RPBE on PBEsol geometries run on Nb (Im-3m), interstitial H at the 1/2⟨111⟩ screw dislocation, Burgers vector 1/2⟨111⟩, line along ⟨111⟩, one defect per 8.5 Å of line (remark: the same calculation in r2SCAN missed its lab check in other metals) finished: defect–dislocation interaction energy, with attraction counted as positive = 0.02 eV
RPBE at r2SCAN's lattice run on m-hafnium oxide, N_i–N_i center, charge 0, C1 symmetry, local vibrational mode: the only one, mainly a stretch of N-N (remark: its lab check passed, but had no case like this) finished: harmonic frequency ω = 2013 cm⁻¹
r2SCAN+rVV10//rev-vdW-DF2 run on N2H4 adsorbed on Mo(110) precovered with 2.3 (Cp) per nm², 1.75 nm² cell (remark: the same calculation in rev-vdW-DF2 missed its lab check on clean surfaces; the clean surface's cell may differ in width) finished: adsorption energy penalty vs. the clean surface (positive = weaker binding) = 0.51 eV
LAK on r2SCAN geometries run on InGaZnO4 in a low-density amorphous state at 5.24 g/cm³, In atom (bonded to 6 O at 2.05 to 2.61 Å), no defects, quench #8 (remark: such values missed their lab check, which had only other elements; a learned potential made the glass) finished: ¹¹⁵In NQCC (C_Q) = -209 MHz
r2SCAN ΔSCF on r2SCAN+rVV10 geometries run on bare TiN(100), O atom (bonded to H, and to Ti of the surface) of intact adsorbed OH, coverage 0.86 per nm² (remark: its lab check passed, but had no case like this) finished: oxygen 1s electron binding energy below the Fermi level after calibration against a single experimental peak = 531.18 eV
HISS run on an O vacancy in amorphous Ga-Zn oxide (Ga:Zn = 2:1), 168-atom sample no. 6, Fermi level at the conduction band minimum, against ½O2 (remark: a learned potential made the glass; not checked against measurements) finished: formation energy of the most favorable site in the +2 charge state = 4.90 eV
ωB97X-D3(BJ) run on gaseous PbCl⁺, singlet, cation of: lead monochloride finished: net atomic charge of lead in the Hirshfeld scheme = 1.09 e, net atomic charge of chlorine in the Hirshfeld scheme = -0.09 e
r2SCAN+rVV10 run on bare Ru(0001), reaction Ru(EtCp)2 → C14H17Ru* + H* (by C-H scission; Ru(EtCp)2 = bis(ethylcyclopentadienyl)ruthenium) at a full inhibitor layer of (dimethylamino)trimethylsilane (bound by SiMe3(NMe2) → SiC5H14N* + ½ H2; 1.9 per nm²), less one molecule per cell,, 1.57 nm² cell (remark: not checked against measurements; an unconfirmed saddle) finished: transition-state energy referenced to the reactants at infinite separation = -1.06 eV, change in transition-state energy on inhibition, inhibited minus uninhibited, most favourable site on each surface = 1.23 eV
r2SCAN run on non-crystalline In–Ga–Zn oxide with [In]:[Ga]:[Zn] = 1:2:1, O atom (bonded to 3 In and 1 Ga; 3.71 Å from the defect) at interstitial H (charge +1; as a hydroxyl; nearest metals In at 2.5 Å, Ga at 2.5 Å, In at 2.6 Å, Ga at 3.0 Å and Ga at 3.0 Å) (remark: not checked against measurements; a learned potential made the glass; includes a lasting rearrangement of the glass; without the cell's charged background, about 0.2 eV higher per unit of positive charge; with the core hole its sign may differ) finished: initial-state ΔBE(O 1s) vs. the O mean in the defect-free film = 0.32 eV, O 1s binding energy shift without final-state effects, relative to the same atom in the absence of the defect = 0.04 eV
r2SCAN+rVV10//rev-vdW-DF2 run on Cu(dmap)2 adsorbed on Al-terminated θ-CuAl2(001) precovered with 3.8 CH3 per nm², 1.83 nm² cell, dmap: 1-dimethylamino-2-propoxide (remark: the same calculation in rev-vdW-DF2 missed its lab check on clean surfaces; the surface itself rearranges; the layer rearranges into a higher form than its reference, and a lower one may exist; the search may have missed a lower arrangement of the layer) finished: E_ads (negative if bound) = -4.89 eV
transition-state theory on r2SCAN+rVV10 with PBEsol's prefactor run on isolated Rh adatom at an Al-alloyed B-type step edge on Rh(111) (Al in alternate edge sites) (remark: this method missed its lab check on barriers; the adatom is metastable, as it's lower once it enters or rearranges the surface; the slab's magnetism may be an artefact; the added element's arrangement is assumed) finished: interlayer mass-transport rate per path, hopping mechanism, downward, at 25 °C = 0.031 s⁻¹, interlayer mass-transport rate per path, hopping mechanism, downward, at 100 °C = 19 s⁻¹, interlayer mass-transport rate per path, hopping mechanism, downward, at 250 °C = 28000 s⁻¹, interlayer mass-transport rate per path, hopping mechanism, downward, at 400 °C = 1.6e+06 s⁻¹
HSE06 run on gallium nitride, V_N–Cd_Ga center, M_tot = 1 μ_B at q = +1, M_tot = 0 μ_B at q = 0 (remark: one charge is never the lowest (negative U); such energies were too low in their lab check) finished: vertical emission energy for radiative capture of an electron by the defect in charge state +1 = 1.77 eV, E_abs for hole photoemission to the valence band from q = +1 (vertical) = 1.44 eV
ωB97X-D3(BJ) run on gaseous SnH3(OSiMe3), name: trihydrido(trimethylsiloxo)tin finished: tin–hydrogen distance (centre to ligand) = 1.705 Å, distance between Sn and O = 1.954 Å, smallest H–Sn–H bond angle = 112 °, widest H–Sn–H angle = 113 °, θ_min(H–Sn–O) = 105 °, ∠(H–Sn–O)_max = 108 °
HSE06 on r2SCAN geometries run on amorphous In-Ga-Zn oxide (In:Ga:Zn = 1:3:6), Ga atom (bonded to 4 O; 3.94 Å from the defect) at an O vacancy holding two H (charge 0; as two H on metals; the missing O was bonded to 1 Ga and 3 Zn; nearest metals Ga at 1.9 Å, Zn at 2.0 Å, Zn at 2.0 Å, Zn at 2.3 Å and Ga at 3.4 Å) (remark: such values missed their lab check; a learned potential made the glass) finished: ⁷¹Ga quadrupole coupling C_Q (eQV_zz/h) = 18.2 MHz
transition-state theory on ωB97M-V//r2SCAN+rVV10 run on AlN(0001) with three NH2 and one NH3 per four surface Al atoms, reaction N-H* + MoO2Cl2 → N-MoO2Cl* + HCl, 10 Pa gas pressure, 1.00 nm² cell (remark: r2SCAN+rVV10 missed its lab check on sticking probabilities; a higher saddle may lie on the way; a lower path may exist; includes a surface proton's move; other bonds change too; the adsorbed by-product has given its proton to another atom; the polar slab has an unscreened field; the saddle may be that of another motion) finished: common logarithm of the net per-site reaction rate in s⁻¹ at 150 °C, competition from other reactions ignored = -2.4, common logarithm of the net per-site reaction rate in s⁻¹ at 250 °C, competition from other reactions ignored = -2.3, common logarithm of the net per-site reaction rate in s⁻¹ at 350 °C, competition from other reactions ignored = -2.3, common logarithm of the net per-site reaction rate in s⁻¹ at 450 °C, competition from other reactions ignored = -2.2
ωB97M-V/SMD//B3LYP-D4 with no outer waters run on [Ga(C2H8N2)(OH)(H2O)3]²⁺ dissolved in water, octahedral, singlet, ligand bound by 2 amine N; ligand, in any protonation state: ethylenediamine finished: lowest Wiberg bond order from Ga to the ligand's amine N = 0.42, highest Wiberg bond order from Ga to the ligand's amine N = 0.43, Wiberg bond index (WBI) between Ga and the hydroxo ligand = 0.68, Wiberg bond order between Ga and coordinated water = 0.33
r2SCAN+rVV10 run on amorphous SiO2 with 4.1 OH groups/nm², C atom (in a molecule with no bond to the surface; bonded to 2 H, C and Si) of intact adsorbed (3-aminopropyl)triethoxysilane, surface coverage 0.69 nm⁻² (remark: one small patch, and a learned potential made the glass; the surface is metastable, as it has a lower form) finished: smallest bonded C–H distance = 1.09 Å, longest C–H bond length = 1.10 Å, bond distance R(C–C) = 1.54 Å, C-Si bond distance = 1.85 Å, z coordinate relative to the highest non-hydrogen atom of the slab without adsorbate = 1.3 Å
HSE06 run on an N vacancy near the interface of amorphous Al2O3 on amorphous Si3N4, 0.2 Å into the amorphous Si3N4 from interface 2, at a site bonded to 2 Al + 2 Si (remark: one site in one model; the defect moves or rebonds away from this site; includes a wider rearrangement of the stack; not converged with the cell's size; this method missed its lab check; includes rebonding) finished: mass-weighted distortion ΔQ (+3/0) = 22.0 amu^½ Å
ωB97X-D3(BJ) run on gaseous Mg(OH)2⁺, doublet, cation of: dihydroxomagnesium finished: vibrational zero-point energy = 0.682 eV, min. harmonic vib. freq. = 214 cm⁻¹, highest harmonic vibrational frequency = 3870 cm⁻¹
transition-state theory on ωB97M(2)//PBE0-D3(BJ) with Lindemann falloff run on the gas-phase reaction Al(C2H5)2F → AlH(C2H5)F + C2H4 (remark: the same calculation in ωB97M-V missed its lab check on main-group rates) finished: log10(k/s⁻¹) at 300 °C and 100 Pa N2 = -1.3
B2GP-PLYP-D3(BJ)//ωB97X-D3(BJ) run on electron-impact dissociative attachment of VO2Br gas forming VO2 and Br⁻ (remark: not checked against measurements) finished: Eth (thermochemical, 0 K) = 1.01 eV
r2SCAN + defect scattering theory run on Ni2Al3 (P-3m1), Ni_i defect (remark: not checked against measurements) finished: Δρ0,avg/c in the dilute limit = 9.27 μΩ cm per at.%, residual resistivity increase per at.% of defects along [100], dilute limit = 8.57 μΩ cm per at.%, c-axis residual resistivity per atomic percent in the dilute limit = 10.7 μΩ cm per at.%
HSE06 on r2SCAN geometries run on a-In-Zn-O (cation ratio In:Zn = 1:3), In atom (neighbours O at 2.07, 2.16, 2.19, 2.21 and 2.24 Å; nearest metal Zn at 2.93 Å; 2.05 Å from the defect) at an O vacancy (charge +1; the missing O was bonded to 1 In and 3 Zn; nearest metals Zn at 1.6 Å, In at 2.1 Å, Zn at 2.1 Å, Zn at 2.5 Å and Zn at 3.1 Å) (remark: not checked against measurements; a learned potential made the glass; it may ionize in a larger cell; this method's Ga and In couplings were 30 to 70% too small in two measured radicals; the isotropic part lacks core polarization; this form is never the stable one in HSE06) finished: ¹¹⁵In isotropic hyperfine coupling constant = 312 MHz, principal value of A(¹¹⁵In) with the smallest magnitude = 302 MHz, ¹¹⁵In HFCC (intermediate-magnitude principal component) = 305 MHz, principal value of A(¹¹⁵In) with the largest magnitude = 329 MHz
harmonic transition-state theory on optB88-vdW//rev-vdW-DF2 run on dissociation of adsorbed BH2Cl into adsorbed BH2 and Cl on Ir(111) (remark: the same calculation in rev-vdW-DF2 missed its lab check on barriers; the barrier may be far too high, as the path may not begin at the reactant's lowest pose; further bonds break past the saddle) finished: log10 k_fwd (s⁻¹) at 200 °C = 2.3, log10 k_fwd (s⁻¹) at 300 °C = 4.3, log10 k_fwd (s⁻¹) at 400 °C = 5.7, base-10 logarithm of the per-site reverse rate constant in s⁻¹ at 300 °C and unit coverages = 3.4, log10 of the reactive sticking coefficient at 300 °C = 0.0
B3LYP-D4/C-PCM run on second transition state in the aqueous oxidation of the Ge-Si bond of Ge(SiH3)(OH)2-SiH3 (a cluster model of SiGe) by H2O2, 1 further explicit water, etchant at 1 mol/L, multistep oxidation; at this point: Ge-Si breaks finished: Ge-Si bond distance (bond to the leaving group) = 2.608 Å, modulus of the imaginary frequency ωi = 138 cm⁻¹
rev-vdW-DF2 run on α-In2Se3/α-In2Se3 bilayer (top layer fourfold side up, bottom layer fourfold side down) undergoing interlayer translation from AbBcA BaCcB to AbBcA CbAaC, -4% equibiaxial strain, bottom-up stacking notation, uppercase anions (remark: not checked against measurements; a layer's own planes slip at some shifts, so it may keep its form only by symmetry; sensitive to the choice of valence shells; a change to the β form may be easier than sliding) finished: interlayer sliding barrier = 18.33 meV per unit cell, interlayer sliding barrier per unit area = 1.396 meV Å⁻²
PBEsol run on tetragonal (P42/nmc) ZrO2 with Ge on 9.38% of the cation sites, stress-free, one quasi-random Zr29Ge3O64 cell (remark: not checked against measurements; the cell is held, and may deform if free) finished: ε∞ (mean) = 5.50
r2SCAN + T-matrix and Boltzmann transport run on zinc oxide, P_Zn defect, q = +3, without phonon-carrier scattering, orientational average (remark: this method missed its lab check on dopants that give free carriers; the defect's scattering is probably a little low) finished: lattice thermal conductivity at 300 K for a defect concentration of 1 × 10¹⁷ cm⁻³ = 48.0 W m-1 K-1, 300 K lattice thermal conductivity at a defect density of 1E18 cm-3 = 47.0 W m-1 K-1, lattice heat conductivity for 1 × 10¹⁹ defects per cubic centimeter at 300 K = 40.5 W m-1 K-1, lattice thermal conductivity κL (300 K, 1e20 defects/cm³) = 23.1 W m-1 K-1, kL (300 K, defect conc. 1e21 cm⁻³) = 8.83 W m-1 K-1
detailed balance with unit sticking on optB88-vdW//rev-vdW-DF2 run on NHNH adsorbed on W(110) (remark: the same calculation in rev-vdW-DF2 missed its lab check on binding energies) finished: log10 of the thermal desorption rate constant k_des in s⁻¹ at 200 °C = -22.3, log10 of the thermal desorption rate constant k_des in s⁻¹ at 300 °C = -15.4, log10 of the thermal desorption rate constant k_des in s⁻¹ at 400 °C = -10.6
PBEsol run on Si-terminated fluorite NiSi2(111) / 7 atomic planes of Ti-terminated rock-salt TiN(111) / Si-terminated fluorite NiSi2(111) junction, written from the bottom layer up, lattice-matched with 7:12:7 surface cells, strains up to 1.9%, close-packed rows misoriented by 11° at the lower interface and 11° at the upper, upper lead a twin of the lower (remark: the same calculation in r2SCAN missed its lab check; an idealized interface) finished: work of adhesion, TiN and upper NiSi2 = 3.52 J m-2
binary-encounter-Bethe (BEB) theory on Hartree-Fock orbitals with an ωB97M-V threshold run on gaseous SiF2(NCO), name: difluoro(isocyanato)silicon (remark: not checked against measurements) finished: σ_max (total electron-impact ionization) = 7.90 Å², incident electron energy at maximum ionization cross section = 102 eV
HSE06-D3//r2SCAN+rVV10 run on SnMe(NMe2)3 adsorbed on hydroxylated α-Al2O3(0001), with 15.3 bridging OH per nm², coverage 0.73 per nm², intact (remark: not checked against measurements) finished: adsorption energy E_ads (negative = exothermic) = -1.25 eV